DFT results

crystal & space group & system & method & remark & defect formation enthalpy ΔH$_{f}$ [eV] \\
\hline
Mg$_{2}$Sc$_{6}$CO & Fm$\bar{3}$m, no. 225 & neutral missing C atom, relative to the pure elements, supercell of 40 atoms & DFT (PBEsol) & - & 2.20 \\
TeOSe & P2$_{1}$/m, no. 11 & neutral missing Te atom, relative to the pure elements, supercell of 24 atoms & DFT-LDA & doubtful: it includes the strain energy of another functional's geometry & 2.49 \\